DFT results

crystal  symmetry  system  method  remark  result
(100)-oriented AlAu surface  P4/nmm, tetragonal  10.6 Å thick film  rMS-RPBEl  -  density of states within about 0.2 eV of the Fermi level 0.309 states/eV per atom
IrPd3As8  R-3  (0001) surface, 10.4 Å film  DFT-HSE06  doubtful: it includes the strain energy of another functional's geometry  surface energy 1.35 J/m²
(110)-oriented CuY$_{3}$O$_{6}$ surface  P-1, triclinic  8.6 Å thick film  DFT-HSE06  -  calculated band gap 2.32 eV
BaGa2Al4  Cmmm  (100) surface, 9.0 Å film  DFT-PBEsol  doubtful  density of states within about 0.2 eV of the Fermi level 0.460 states/eV per atom